r²SCAN ΔSCF on r²SCAN+rVV10 geometries predicts that a surface Zr atom (bonded to 6 O, and to O of the adsorbate; 1.3 Å below the adsorbate-free surface's top heavy atom) beside the adsorbed product of the step O-Hf(NMe2)3* + H2O → O-Hf(NMe2)2(OH)* + HNMe2 (earlier: Hf(NMe2)4 binds at O-H and loses NMe2 as HNMe2) on hydroxylated monoclinic ZrO2(-111), with 4.5 bridging OH per nm² (coverage 0.75 per nm²) (remark: its lab check passed, but had no case like this; the product may have lower forms; less sure, as electrons probably drifted into a level that the hole pulls down; less sure for a transition metal in a compound) has a Zr 3d5/2 CLS relative to the substrate component of 0.30 eV and a core-hole screening contribution to the Zr 3d5/2 BE shift relative to the substrate signal of 0.11 eV.